Computed values

Compound & System & Method & Remark & Result \\
\hline
amorphous In-Ga oxide (In:Ga = 1:2) & Ga atom (bonded to 4 O; to 6 O without the defect; 2.28 Å from the defect) at an O vacancy holding two H (charge 0; as two H on metals; the missing O was bonded to 3 Ga; nearest metals Ga at 1.9 Å, Ga at 2.3 Å, Ga at 2.7 Å, Ga at 3.0 Å and Ga at 3.3 Å) & HSE06 on r²SCAN geometries & such values missed their lab check; a learned potential made the glass; includes a lasting rearrangement of the glass & quadrupole coupling C_Q of ⁷¹Ga 24.1 MHz \\
amorphous In-Ga-Zn oxide (In:Ga:Zn = 3:2:1) & O atom (bonded to 1 In and 2 Ga; 2.74 Å from the defect) at interstitial H (charge -1; as a hydroxyl; nearest metals In at 2.6 Å, In at 2.6 Å, Ga at 2.7 Å, In at 2.7 Å and Ga at 3.0 Å) & LAK on r²SCAN geometries & such values missed their lab check; a learned potential made the glass; it may ionize in a larger cell; metals trap two of the electrons, and in HSE06 such forms are almost never as stable as charge +1 & quadrupole coupling C_Q of ¹⁷O 6.01 MHz \\
cleavage of the Si–O bond by aqueous HF$_2$⁻ in the Si(OSiH$_3$)(OH)$_2$-OSiH$_3$ cluster model of SiO$_2$ & 4 further explicit waters, etchant at 1 mol/L, associative path & ωB97M-V/SMD//B3LYP-D4 & this method missed its lab check & Gibbs energy of the reactant complex relative to the separated reactants (25 °C) 16.6 kJ/mol; Gibbs energy of the first transition state relative to the separated reactants (Si-F forms and H transfer, 25 °C) 42.5 kJ/mol; Gibbs energy of the first intermediate relative to the separated reactants (adduct, 25 °C) 30.6 kJ/mol; Gibbs energy of the second transition state relative to the separated reactants (H transfer, 25 °C) 34.6 kJ/mol; Gibbs energy of the second intermediate relative to the separated reactants (adduct, 25 °C) 33.4 kJ/mol; Gibbs energy of the third transition state relative to the separated reactants (Si-O breaks, 25 °C) 34.7 kJ/mol \\
bare Rh(111) & ordered monolayer of the thiol C12H23F3S (R-SH → RS* + ½ H2, R = 12,12,12-trifluorododecyl), 4.02 molecules per nm², 1 per cell & optB88-vdW on rev-vdW-DF2 geometries & not checked against measurements & reaction energy per molecule (from the uncoated surface and the gas, negative if favourable) -3.42 eV \\
α-cristobalite SiO2(101) with 4.9 single silanols per nm² & band of the C-C stretch of CH3 bonded to C (mixed with the symmetric N-C stretch of CH2 bonded to C and N; rock of CH3 bonded to C; the 2nd highest in wavenumber of 3 such; one mode per cell) at the reacting site after the step O-H* + SiMe3(NEt2) → O-SiMe2(NEt2)* + CH4, 1.6 nm² cell & rev-vdW-DF2 & the product may have lower forms & mean length of the stretching bonds 1.526 Å \\
a single Ir adatom at an A step (with a square microfacet) of Hf(0001) & - & transition-state theory on PBEsol & the same calculation in r2SCAN+rVV10 missed its lab check on barriers & rate per path of hopping along the step's foot (25 °C) 0.038 s⁻¹; rate per path of hopping along the step's foot (100 °C) 23 s⁻¹; rate per path of hopping along the step's foot (250 °C) 34000 s⁻¹; rate per path of hopping along the step's foot (400 °C) 1.9e+06 s⁻¹ \\
a Ga dangling bond (backed by three As) near the interface of HfO2 on GaAs(110) & 1.0 Å into the GaAs from interface 2, the lower (110) face of GaAs against HfO2, total charge 0, reaction: Ga• + H2O → Ga-OH + H & HISS & one path at one site in one model; the dangling bond's spin starts on another atom; the released atom ends up bonded, not free; the reactants have a lower arrangement; not checked against measurements & forward barrier 0.61 eV; reaction energy (final less initial state) -0.52 eV \\
bare Mo(110) surface & W atom (in Cl3OW; bonded to O and 3 Cl, and to 2 Mo of the surface) of reacted WOCl4 (split into Cl3OW (on Mo) and Cl (on Mo)), coverage 0.89 per nm² & RPBE ΔSCF on r²SCAN+rVV10 geometries & its lab check passed, but had no case like this; its calibration, in a metal, may not carry over; other products may be lower; less sure for a transition metal in a compound & core-level W 4f7/2 binding energy (from the Fermi level, calibrated to one measured line) 31.99 eV \\